{"compound": "rhombohedral Mg2VB5", "space_group": "#166", "method": "r2SCAN meta-GGA", "crystal density [g/cm^3]": 3.35, "energy relative to competing phases [meV/atom]": 27, "cohesive energy Ec [eV per atom]": 5.25, "electronic density of states at the Fermi level N(EF) [per eV per atom]": 0.30}
{"compound": "orthorhombic Ti8C2N5", "space_group": "#71", "system": "(001)-oriented surface", "method": "r2SCAN meta-GGA", "γ_surf [J/m2]": 1.75}
{"compound": "cubic Sc2CO", "space_group": "#227", "method": "r2SCAN meta-GGA", "magnetic moment [μ_B/atom]": 0.00}
{"compound": "tetragonal RhIr4", "space_group": "#87", "system": "dilute limit of Cu doping", "method": "r2SCAN meta-GGA", "solution energy of Cu relative to its pure element [eV]": 0.40, "solution energy of Cu at the solubility limit [eV]": 0.40, "Cu-induced volume change per dopant atom [Å^3]": -1.5, "ΔH_sol(saturation) − ΔH_sol(elemental reference) [eV]": 0.00}
{"compound": "LuAlO3 perovskite", "method": "HSE06 hybrid DFT", "electronic contribution to the dielectric constant": 3.69, "min. optical phonon freq. (Γ point) [1/cm]": 95, "maximum zone-center phonon frequency with LO-TO splitting [1/cm]": 764}
{"compound": "NiFeHfTi2Mo17S39", "space_group": "P1", "method": "r2SCAN meta-GGA", "remark": "the magnetic order is undecided", "largest atom-resolved magnetic moment [Bohr magnetons]": 3.27, "saturation magnetisation μ_0M_s [T]": 0.05, "abs((N_↑ − N_↓)/(N_↑ + N_↓)) at EF [%]": 27, "min(E_non-FM) − EFM [meV per magnetic atom]": 0.1}
{"compound": "orthorhombic RbNaCdTe2", "space_group": "#36", "method": "r2SCAN+rVV10", "shear modulus μ [GPa]": 12, "Young's modulus of elasticity [GPa]": 31}
{"compound": "TiAl2", "space_group": "I41/amd", "system": "(114) surface", "method": "r2SCAN meta-GGA", "γ_surf [J/m2]": 1.80}
{"compound": "rhombohedral Ti2CuAl3", "space_group": "#166", "method": "r2SCAN meta-GGA", "magnetic moment [μ_B/atom]": 0.30}
{"compound": "tetragonal Ta5SeS", "space_group": "#107", "method": "r2SCAN+rVV10", "crystal density [g/cm^3]": 13.54, "cohesive energy Ec [eV per atom]": 7.31, "electronic density of states at the Fermi level N(EF) [per eV per atom]": 0.525}
{"compound": "rhombohedral CdIn4As4Se", "space_group": "#160", "method": "r2SCAN+rVV10", "shear modulus μ [GPa]": 25, "Young's modulus of elasticity [GPa]": 67}
{"compound": "La5O2NS4", "space_group": "C2/m", "system": "(001) surface", "method": "r2SCAN meta-GGA", "semilocal electron affinity χ = E_vac − EC [eV]": 3.67, "ionization potential (semilocal DFT) [eV]": 5.37}
{"compound": "tetragonal MgZrN2", "space_group": "#141", "method": "an optimally tuned hybrid with spin-orbit coupling", "calculated E_gap [eV]": 1.50}
{"compound": "triclinic Hg2SbF6", "space_group": "#2", "method": "r2SCAN meta-GGA", "electronic part of the relative permittivity at the r²SCAN level": 11.57}
{"compound": "Tl2WO4", "space_group": "P-1", "system": "(001) surface", "method": "r2SCAN+rVV10", "E_vac − E_VBM [eV]": 6.48}
{"compound": "trigonal Mn2SnO6", "space_group": "#162", "method": "r2SCAN+rVV10", "incompressibility [GPa]": 236}
{"compound": "monoclinic Zr4O6(OH)4·H2O", "space_group": "#15", "method": "r2SCAN meta-GGA", "shear modulus μ [GPa]": 51, "Young's modulus of elasticity [GPa]": 127}
{"compound": "tetragonal RbBa4O4", "space_group": "#129", "method": "r2SCAN meta-GGA", "atomic volume [Å³/atom]": 26.6}
{"compound": "hexagonal RbHf7N8", "space_group": "#187", "method": "r2SCAN meta-GGA", "crystal density [g/cm^3]": 11.91, "energy relative to competing phases [meV/atom]": 36, "cohesive energy Ec [eV per atom]": 6.98, "electronic density of states at the Fermi level N(EF) [per eV per atom]": 0.20}
{"compound": "monoclinic GeSi15C16", "space_group": "#6", "method": "r2SCAN+rVV10", "magnetic moment [μ_B/atom]": 0.00}
{"compound": "trigonal Gd3O4", "space_group": "#164", "method": "r2SCAN meta-GGA", "formation enthalpy [eV per atom]": -3.50}
{"compound": "monoclinic TaMo3PdHg", "space_group": "#10", "system": "(001)-oriented surface, slab: large", "method": "RPBE", "adsorption energy of atomic hydrogen at the GGA-RPBE level [eV]": 0.31, "ΔE_CO* (RPBE) [eV]": -0.37, "RPBE adsorption energy of H relative to that of CO [eV]": 0.68}
{"compound": "rhombohedral NdMo6S8", "space_group": "#148", "method": "r2SCAN meta-GGA", "formation enthalpy [eV per atom]": -1.08}
{"compound": "orthorhombic Ti18Mo6N23", "space_group": "#47", "system": "neutral vacant N site, under nitrogen-rich conditions", "method": "r2SCAN meta-GGA", "defect formation energy [eV]": 1.05}
{"compound": "monoclinic Pt2SiP6", "space_group": "#14", "system": "(010)-oriented surface", "method": "r2SCAN meta-GGA", "γ_surf [J/m2]": 1.15}
{"compound": "monoclinic Na3InGa2O6", "space_group": "#12", "system": "(131)-oriented surface", "method": "r2SCAN+rVV10", "E_vac − E_VBM [eV]": 5.29}
{"compound": "tetragonal Co11Ga", "space_group": "#123", "method": "r2SCAN meta-GGA", "crystal density [g/cm^3]": 8.97, "energy relative to competing phases [meV/atom]": 20, "cohesive energy Ec [eV per atom]": 4.58, "electronic density of states at the Fermi level N(EF) [per eV per atom]": 0.61}
{"compound": "NaTaSiO5", "space_group": "C2/c", "method": "r2SCAN meta-GGA", "incompressibility [GPa]": 105}
{"compound": "orthorhombic BaSrI4", "space_group": "#19", "method": "r2SCAN+rVV10", "magnetic moment [μ_B/atom]": 0.00}
{"compound": "monoclinic CaYCrNbO6", "space_group": "#7", "method": "r2SCAN meta-GGA", "calculated E_gap [eV]": 0.20}
{"compound": "monoclinic Fe5Pd3", "space_group": "#12", "system": "(11-1)-oriented surface", "method": "r2SCAN meta-GGA", "γ_surf [J/m2]": 1.87}
{"compound": "Sr4MnRh4Cu", "space_group": "P2/m", "method": "r2SCAN meta-GGA", "magnetic moment [μ_B/atom]": 0.00}